First-principles data

Within optB86b-vdW, PrTe₂Se (Cmcm, orthorhombic) (remark: 4f levels left out) is found to have a calculated energy band gap of 0.0 eV.
Hg2In3As3Se2 (C2221) (no spin) was studied in PBE, where its calculated energy band gap equals 0.0 eV.
Within HSE06, KLaBe₄N₄ (P4/mcc, tetragonal) is found to have a calculated energy band gap of 2.9 eV.
Cu₃SnS₄ (P4̄3m, cubic) was studied in r2SCAN, where its calculated energy band gap equals 0.0 eV. Experimentally, Cu3SnS4 (tetragonal, I-42m) has an optical gap of 1.47 eV (film, direct, p-type, 9.1e20 cm-3 holes, Tauc plot).